DFT results

a-Al2O3/a-SiO2 interface with a nearby oxygen vacancy, distance from interface 1 into the amorphous SiO2: 0.5 Å by HISS (remark: one site in one model; the defect moves or rebonds away from this site; the same calculation in HSE06 missed its lab check) => 0/-2 CTL referenced to the VBM of amorphous Al2O3 6.08 eV